| Compound | Symmetry | System | Theory | Remark | Result | measured |
|---|---|---|---|---|---|---|
| triclinic ordered Sr5N2Se0.5S1.5 | P1 | (010) in-plane biaxial strain of -3% | DFT (r2SCAN) | - | hole effective mass (harmonic mean over directions) 1.729 m_e; energy relative to the unstrained structure 15.96 meV atom⁻¹; mean in-plane stress σ_∥ (positive = tensile) -3.446 GPa | - |
| orthorhombic Zn3SSeTe | Imm2 | - | DFT (r2SCAN) | - | hole effective mass (harmonic mean over directions) 0.293 m_e | - |
| triclinic C4H4Cl2 | P-1 | external pressure of 1.5 GPa | TASK | doubtful | hole effective mass (harmonic mean over directions) 3.261 m_e | - |
| BaLaNSe | Pca21 | - | AM05 | doubtful | hole effective mass (harmonic mean over directions) 1.556 m_e | - |
| rhombohedral ordered CdHf0.5Ti0.5O3 | R3 | [0001] axis strained uniaxially by -3% | N12 | doubtful | hole effective mass (harmonic mean over directions) 1.619 m_e | - |
| monoclinic C7H4Br2Se | P2_1/m | - | r2SCAN+D3(BJ) | doubtful | hole effective mass (harmonic mean over directions) 3.014 m_e | - |
| monoclinic LuScLa2O6 | Pm | - | DFT (PBEsol) | doubtful | hole effective mass (harmonic mean over directions) 2.535 m_e | - |
| monoclinic Y4SiO8 | C2/m | - | DFT (PBEsol) | doubtful | hole effective mass (harmonic mean over directions) 4.007 m_e | - |
| monoclinic Al4B2N4AsP | Cm | in the unit cell of Ga4B2N4AsP | r2SCAN+D3(BJ)-ATM | - | hole effective mass (harmonic mean over directions) 0.412 m_e | - |
| KScSSe | R3m | - | PBEsol+U+SOC | - | hole effective mass (harmonic mean over directions) 0.405 m_e | - |
| monoclinic C10H10Br2O2 | Cc | external pressure of 2 GPa | r2SCAN+rVV10 | - | hole effective mass (harmonic mean over directions) 2.062 m_e | - |
| trigonal W3S2Se4 | P3m1 | - | HSE06+D3 | doubtful | hole effective mass (harmonic mean over directions) 0.819 m_e | - |
| hexagonal CdSe | - | strained +2.25% in shear between [11-20] and [0001] | TPSS | - | hole effective mass (harmonic mean over directions) 0.225 m_e; energy relative to the unstrained structure 0.581 meV atom⁻¹; shear stress 0.280 GPa | unstrained CdSe (P63mc): hole mass = 0.6 m_e (density-of-states) |
| triclinic C16H4Br4N4 | P-1 | - | DFT-LDA | doubtful | hole effective mass (harmonic mean over directions) 1.166 m_e | - |
| tetragonal InRh2Nb2Sb | I-42d | - | MS0 | - | hole effective mass (harmonic mean over directions) 0.311 m_e | - |
| K2CdTiO4 | I-4 | +1.12% shear strain between [001] and [110] | mBEEF | doubtful | hole effective mass (harmonic mean over directions) 6.202 m_e | - |
| monoclinic ordered Sn0.5Ge0.5Se | Pm | +1.5% strain along the [010] axis, no transverse cell relaxation | r2SCAN+rVV10 | - | hole effective mass (harmonic mean over directions) 0.356 m_e; energy relative to the unstrained structure 1.272 meV atom⁻¹; σ (uniaxial, tension positive) 1.161 GPa | - |
| rhombohedral NaBrF6 | R-3m | - | DFT (PBEsol) | - | hole effective mass (harmonic mean over directions) 4.055 m_e | - |
| CsNa2TaSe3O | Cm | at 2 GPa | mTASK | - | hole effective mass (harmonic mean over directions) 1.363 m_e | - |
| monoclinic ZnAg2SiSeTe3 | Cm | - | DFT (r2SCAN) | doubtful | hole effective mass (harmonic mean over directions) 0.537 m_e | - |
| monoclinic C7H8Cl2O4 | C2 | external pressure of 4 GPa | TASK | doubtful | hole effective mass (harmonic mean over directions) 6.335 m_e | - |
| rhombohedral Bi2AuK2Cs3 | R-3m | strained +3.6% in shear between [0001] and [11-20] | DFT (r2SCAN) | - | hole effective mass (harmonic mean over directions) 0.890 m_e; energy relative to the unstrained structure 0.873 meV atom⁻¹; shear stress 0.178 GPa | - |
| LaAuO2 | Pnnm | +1.5% biaxial strain in the (010) plane | DFT (r2SCAN) | doubtful | hole effective mass (harmonic mean over directions) 1.064 m_e | - |
| Cs2YScTe4 | P-3m1 | - | DFT-LDA | - | hole effective mass (harmonic mean over directions) 0.376 m_e | - |
| triclinic ordered Mg0.5Hg0.25Zn0.25Se0.25Te0.75 | P1 | - | vdW-DF-C09 | - | hole effective mass (harmonic mean over directions) 0.253 m_e | - |
| Mg6S2Se3Te | Pm | - | DFT (PBEsol) | doubtful | hole effective mass (harmonic mean over directions) 0.625 m_e | - |
| orthorhombic C3H5N3O8 | Cmc2_1 | - | DFT-LDA | doubtful | hole effective mass (harmonic mean over directions) 7.468 m_e | - |
| monoclinic CCl3F3Si | C2/m | - | vdW-DF-C09 | - | hole effective mass (harmonic mean over directions) 3.089 m_e | - |
| orthorhombic Ga4CO4 | Cmc2_1 | in the unit cell of Al4CO4 | DFT (r2SCAN) | doubtful | hole effective mass (harmonic mean over directions) 0.979 m_e | - |
| ZnCoAl4O8 | F-43m | - | DFT (r2SCAN) | - | hole effective mass (harmonic mean over directions) 4.262 m_e; maximum local spin moment 2.530 μB | - |
| rhombohedral ZrPbN2 | R-3m | - | DFT (PBEsol) | doubtful: the gap is so narrow that the bands may be inverted | hole effective mass (harmonic mean over directions) 0.327 m_e | - |
| monoclinic Na2BaGeSSe3 | Cm | (001) in-plane biaxial strain of +1% | GLLB-SC | - | hole effective mass (harmonic mean over directions) 1.181 m_e | - |